Calculated properties

- BeZn3Te4 (P-4m2, No. 115), under biaxial strain of +1.2% in the (100) plane: r2SCAN wavenumber of the lowest-lying optical phonon at the Brillouin zone centre (negative if imaginary) 51.60 cm^-1, relative permittivity εr (electronic contribution, averaged over directions) 7.599, orientationally averaged refractive index in the long-wavelength limit 2.757
- B2PAs (P-4m2, No. 115): r2SCAN wavenumber of the lowest-lying optical phonon at the Brillouin zone centre (negative if imaginary) 260.6 cm^-1
- InGaAl2N4 (R-3m, No. 166), -2% strain applied along the [0001] axis: PBEsol wavenumber of the lowest-lying optical phonon at the Brillouin zone centre (negative if imaginary) 111.1 cm^-1, mean κ_lat (T = 300 K) 11.43 W/m-K, κ_lat ⊥ c at 300 K 12.47 W/m-K, phonon thermal conductivity along the c-axis at 300 K 9.344 W/m-K, mean phonon thermal conductivity κph at 300 K, excluding phonon-isotope scattering 11.47 W/m-K
- Ti3S3Se2Te (R3, No. 146), under 1.5 GPa: r2SCAN+D3(BJ) wavenumber of the lowest-lying optical phonon at the Brillouin zone centre (negative if imaginary) 106.5 cm^-1
- γ-TiCu (P4/nmm, No. 129), +2.4% (100) biaxial strain, out-of-plane dimension fixed: PET-OMAD-S (machine-learned potential) wavenumber of the lowest-lying optical phonon at the Brillouin zone centre (negative if imaginary) 162.6 cm^-1
- Mo2Co (I4/mcm, No. 140): PBEsol wavenumber of the lowest-lying optical phonon at the Brillouin zone centre (negative if imaginary) 108.6 cm^-1, phonon resistivity ρph perpendicular to c at T = 300 K 59.69 μΩ·cm, c-axis resistivity due to electron-phonon scattering at 300 K 46.22 μΩ·cm, EPC constant λ 0.882, electron mean free path λ (300 K) 1.736 nm
- NaScS2O8 (P-3m1, No. 164): LDA wavenumber of the lowest-lying optical phonon at the Brillouin zone centre (negative if imaginary) 27.83 cm^-1, relative permittivity εr (electronic contribution, averaged over directions) 2.953, orientationally averaged refractive index in the long-wavelength limit 1.718, birefringence (ne − no) -0.043; vs lab value: NaScS2O8 (β): refractive index 1.569 (single crystal, at 589 nm, greatest principal value)
- MgHgZn3S5 (R3m): r2SCAN wavenumber of the lowest-lying optical phonon at the Brillouin zone centre (negative if imaginary) 27.08 cm^-1, mean κ_lat (T = 300 K) 3.203 W/m-K, κ_lat ⊥ c at 300 K 4.355 W/m-K, mean phonon thermal conductivity κph at 300 K, excluding phonon-isotope scattering 3.338 W/m-K